Calculated properties

the reaction Nb(CH2)(CH3)2Cl2* → Nb(CH3)2Cl2* + CH2* on Si-terminated NbSi2(10-12) by r2SCAN+rVV10//rev-vdW-DF2 (remark: this method puts whole depositions too far uphill; a bond is so stretched that an adsorbate may be little more than its pieces; the surface itself rearranges) => reaction energy (each species adsorbed separately) -0.70 eV
V_O defect in the interface region of a-La<sub>2</sub>O<sub>3</sub> on a-SiO<sub>2</sub>, 1.8 Å into the amorphous La2O3 from interface 1, total charge 0, reaction: the O vacancy + H2 → 2 H on its cations by HSE06 hybrid DFT (remark: one path at one site in one model; the products have a lower arrangement; not checked against measurements) => reaction energy (final less initial state) -2.45 eV